First-principles data

Calculations on RuV2Ge in F-43m with r2SCAN yield a ΔEf of -0.38 eV/atom.
With r2SCAN+U, we obtain for V13BaO18 in P1 a ΔEf of -2.48 eV/atom.